First-principles data

Compound, Space group, Method, Remark, Highest zone-center phonon frequency [cm-1]
Mn6ZnGeC2, P4/mmm, PET-OMat-S (machine-learned potential), without LO-TO splitting, 705